Computed values

Calculations on Si incorporated on the O sublattice in rhombohedral Ca4IrO6 in R-3c (1-in-24 replacement) with HSE06 yield a computed largest Eg near the Fermi energy of 1.202 eV, a computed energy gap between occupied and unoccupied states of 0.505 eV, a net μ_spin per cell of 2 Bohr magnetons and a highest spin moment of any atom of 0.543 Bohr magnetons.
With r2SCAN+D3(BJ)-ATM, we obtain for monoclinic ScSi8Y7 in C2/m (short dopant–dopant distance) a density of states within about 0.4 eV of the Fermi energy of 0.489 states/eV per atom and a pair binding energy (negative = bound) of -0.037 eV.